DFT results

Calculations on tetragonal CoFe<sub>3</sub>Mn<sub>4</sub>V<sub>4</sub>Ti<sub>4</sub> in I4mm with DFT-PBEsol yield a formation energy of -0.35 eV per atom.
With TPSS, we obtain for monoclinic Al<sub>2</sub>In<sub>4</sub>P<sub>3</sub>As<sub>3</sub> in Cm a formation energy of -0.29 eV per atom.
Calculations on HfZr3N4 in Pm-3m with DFT-PBE yield a formation energy of -1.75 eV per atom.
With DFT-PBEsol, we obtain for rhombohedral Pt<sub>3</sub>Sr<sub>2</sub>BaSb<sub>3</sub> in R32 a formation energy of -0.92 eV per atom.
Calculations on delta′-NbN in P63/mmc with DFT-PBEsol (remark: doubtful: it includes the strain energy of another functional's geometry) yield a formation energy of -1.40 eV per atom. In the lab, NbN (hexagonal) shows a formation enthalpy of -55.9 kcal/mol (298 K).
With DFT-PBEsol, we obtain for monoclinic GeSi<sub>2</sub>N<sub>4</sub> in P2<sub>1</sub>/m (remark: doubtful) a formation energy of -0.82 eV per atom.
Calculations on Rb4PtPdC4 in P-3m1 with DFT-PBEsol yield a formation energy of 0.02 eV per atom.
Calculations on cubic KCsO in F-43m with DFT (LDA) yield a formation energy of -1.23 eV per atom.